We ran mTASK on Na2Se2Sr (P-3m1) and found that its electron effective mass is 0.68 m₀.
We ran MGGAC on HgPb4S3Se2 (I4/mmm) and found that its electron effective mass is 0.28 m₀.
We ran HSE on Na2LiWO3Br3 (R3) and found that its electron effective mass is 1.42 m₀.
When CrLiSe2 (R-3m) is calculated with OFR2, the electron effective mass is 0.85 m₀.
We ran HISS on LiAgSc2Se4 (I-4) and found that its electron effective mass is 0.90 m₀.
When Cl2Rb (I4/mmm) ((110)-plane biaxial strain: +1.5%) is calculated with r²SCAN, the electron effective mass is 1.54 m₀.
When C8Hf3Si5 (P3m1) is calculated with MGGAC, the electron effective mass is 1.06 m₀.
When As2SSe2 (C2/m) (0.5 GPa) is calculated with LDA+SOC, the electron effective mass is 0.13 m₀.